DFT results

At the DFT (PBEsol) level, GaAlAs2 [Pmn21] shows a calculated density of 4.485 g/cc, a mean NN distance of 2.453 Å, an a-axis lattice constant of 4.001 Å, a lattice parameter b of 6.927 Å, a lattice parameter c of 6.586 Å and a mean distance between the arsenic site and the 4 closest atoms of 2.456 Å.

According to DFT (PBEsol), InAlAsSb [R3m] has a calculated density of 4.924 g/cc, a mean NN distance of 2.611 Å, an a-axis lattice constant of 4.306 Å, a lattice parameter c of 21.33 Å and a mean distance between the indium site and the 4 closest atoms of 2.712 Å.

According to DFT (PBE), ZnZrO3 [R3c] has a calculated density of 5.634 g/cc, a mean NN distance of 2.027 Å, an a-axis lattice constant of 5.356 Å, a lattice parameter c of 14.56 Å and a mean distance between the zirconium site and the 3 closest atoms of 2.069 Å.

According to DFT (PBE), Ga3AlN2As2 [Cm] has a calculated density of 5.028 g/cc, a mean NN distance of 2.104 Å, an a-axis lattice constant of 12.35 Å, a lattice parameter b of 3.578 Å, a lattice parameter c of 6.279 Å and a cell angle beta (conventional cell) of 99.76 °.

According to DFT-LDA, CdHgSe2 [P-4m2] has a calculated density of 7.043 g/cc, a mean NN distance of 2.617 Å, an a-axis lattice constant of 4.286 Å, a lattice parameter c of 6.043 Å and a mean distance between the cadmium site and the 4 closest atoms of 2.611 Å.

According to DFT (PBEsol), NbTaC [R3m] has a calculated density of 11.47 g/cc, a mean NN distance of 2.166 Å, an a-axis lattice constant of 3.109 Å, a lattice parameter c of 14.83 Å and a mean distance between the niobium site and the 3 closest atoms of 2.166 Å.

At the DFT (PBEsol) level, Si [Ia-3] shows a calculated density of 2.594 g/cc, a mean NN distance of 2.345 Å, an a-axis lattice constant of 6.601 Å and a minimum distance from Si to any other atom of 2.345 Å. When Si (Ia-3) is measured, the density is 2.559 g/cm³ (Si-III (gamma), cubic, metastable, after pressure release) and a = 6.64 Å (BC8, phase formed at high pressure).

At the DFT (PBE) level, H2NbSbO6 [R-3] shows a calculated density of 5.690 g/cc, a mean NN distance of 1.569 Å, an a-axis lattice constant of 4.680 Å, a lattice parameter c of 14.43 Å and an average H-site bond length (first coordination sphere) of 1.931 Å.

According to r2SCAN meta-GGA, CuAu-type InGaAs2 has a calculated density of 5.437 g/cc, a mean NN distance of 2.518 Å, an a-axis lattice constant of 4.156 Å, a lattice parameter c of 5.912 Å and a mean distance between the arsenic site and the 4 closest atoms of 2.552 Å.

According to DFT (PBEsol), Ga2PAs [R3m] has a calculated density of 4.771 g/cc, a mean NN distance of 2.384 Å, an a-axis lattice constant of 3.923 Å, a lattice parameter c of 38.44 Å and a mean distance between the gallium site and the 4 closest atoms of 2.403 Å.

At the r2SCAN meta-GGA level, Ga2Al3N4As [Imm2] shows a calculated density of 4.580 g/cc, a mean NN distance of 1.983 Å, an a-axis lattice constant of 3.289 Å, a lattice parameter b of 3.292 Å, a lattice parameter c of 23.53 Å and a mean distance between the nitrogen site and the 4 closest atoms of 1.952 Å.

According to DFT-LDA, Ba2PSbS6 [Fm-3m] has a calculated density of 4.608 g/cc, a mean NN distance of 2.528 Å, an a-axis lattice constant of 9.631 Å and a mean distance between the phosphorus site and the 6 closest atoms of 2.275 Å.